DFT results

| compound | theory | remark | result |
|---|---|---|---|
| Σ9 (221)[1-10] symmetric tilt grain boundary in diamond-cubic Si | HSE06 | not checked against measurements | grain boundary energy 0.212 J/m² |
| Cu (fcc) Σ=3 asymmetric tilt boundary, GB planes (557̄)/(1̄1̄3), rotation axis [11̄0] | PBEsol | the same calculation in r2SCAN missed its lab check; may depend on the cell's size | grain boundary energy 0.676 J/m² |
| Σ3 asymmetric tilt grain boundary in face-centred cubic aluminum that joins an (552) plane to an (112) plane about the [11̄0] tilt axis | r²SCAN | this method missed its lab check | grain boundary energy 0.239 J/m²; excess volume per area 0.19 Å |
| the Σ37 (610)[001] symmetric tilt grain boundary in fcc Ir | PBEsol | the same calculation in r2SCAN missed its lab check | grain boundary energy 2.046 J/m² |
| Σ59 (553)[1-10] symmetric tilt grain boundary in CsCl-type RuAl | PBEsol | not checked against measurements | grain boundary energy 1.470 J/m² |
| the Σ13 (431)[-111] symmetric tilt grain boundary in fcc Rh | RPBE | the same calculation in r2SCAN missed its lab check | grain boundary energy 1.433 J/m² |
| (1̄ 1 0 2)/(1̄ 1 0 0) asymmetric grain boundary (48°) in hcp Ru | RPBE | not checked against measurements | grain boundary energy 1.38 J/m² |
| the Σ9 (552)/(-1-12)[1-10] asymmetric tilt grain boundary in bcc Nb | RPBE | the same calculation in r2SCAN missed its lab check | grain boundary energy 1.176 J/m² |
| fcc Au Σ83(119)[11̄0] STGB | RPBE | the same calculation in r2SCAN missed its lab check; a lower structure may exist; may depend on the cell's size | grain boundary energy 0.248 J/m² |
| Σ11(113)[11̄0] STGB in bcc W | r²SCAN | this method missed its lab check | grain boundary energy 2.600 J/m²; excess volume per area 0.32 Å |
| Σ = 3 asymmetrical [11̄0] tilt boundary (552)/(112) in b.c.c. tantalum | RPBE | the same calculation in r2SCAN missed its lab check; may depend on the cell's size | grain boundary energy 1.102 J/m² |
| (10-12)[1-210] symmetric tilt grain boundary in AlB2-type TiB2 | PBEsol | not checked against measurements | grain boundary energy 3.403 J/m² |